First-principles data

* LaCuGa2 [Cmmm]: r2SCAN volume 20.4 Å3/atom
* Al3CuZr12 [P4/mmm, tetragonal]: r2SCAN volume 20.7 Å3/atom